Calculated properties

| compound | symmetry | system | theory | remark | result | experiment |
|---|---|---|---|---|---|---|
| TaW7 | No. 123 | Zr on the Ta site (Zr_Ta), 1 out of 4 | r²SCAN+rVV10 | - | density of states within about 0.4 eV of the Fermi level 0.369 states/eV per atom | - |
| InAl3B4As8 | No. 8 | C on the As site (C_As) (site 7 of 8), 1 out of 24 | DFT (PBEsol) | doubtful: it relaxed to a cell whose proportions differ from the given one's by over 8% | density of states within about 0.4 eV of the Fermi level 0.100 states/eV per atom | - |
| yttrium tetraboride | No. 127 | Br on the B site (Br_B) (site 2 of 3), 1 out of 32 | r2SCAN meta-GGA | - | density of states within about 0.4 eV of the Fermi level 0.152 states/eV per atom | - |
| In3Se | No. 12 | - | r2SCAN meta-GGA | - | density of states within about 0.4 eV of the Fermi level 0.354 states/eV per atom | - |
| Co2Ni3Si10 | I4/mmm | Sb substituting for Si (site 3 of 3), 5% Sb | HSE06 hybrid DFT | - | density of states within about 0.4 eV of the Fermi level 0.126 states/eV per atom | - |
| Ca2Co4Ge3P | No. 99 | - | r²SCAN+rVV10 | - | density of states within about 0.4 eV of the Fermi level 0.489 states/eV per atom; spin polarisation near the Fermi level 14.02 %; largest spin moment on one atom 0.550 μB | - |
| SnGe9 | No. 44 | neutral Ge vacancy (V_Ge) (site 5 of 5), supercell of 30 atoms | DFT (PBEsol) | doubtful: it relaxed to a cell whose proportions differ from the given one's by over 8% | density of states within about 0.4 eV of the Fermi level 0.257 states/eV per atom | - |
| CoFe | No. 187 | - | r2SCAN meta-GGA | - | density of states within about 0.4 eV of the Fermi level 0.979 states/eV per atom; spin polarisation near the Fermi level -73.31 %; largest spin moment on one atom 2.765 μB | Fe0.5Co0.5 (B2, Pm-3m): ordered moment = 3 μB (for Fe, ordered alloy, approximate value, polarised neutron diffraction) |